DFT results

Q: What does DFT-r2SCAN give for Fe2Ni2Ir (P-4m2) (remark: the magnetic order is undecided)?
A: The maximum local magnetic moment is 3.19 μ_B, the spontaneous magnetization is 0.85 T, the spin polarization ratio at the Fermi energy (absolute value) is 4 % and the energy advantage of parallel spin alignment over the best alternative arrangement is -4 meV per magnetic atom.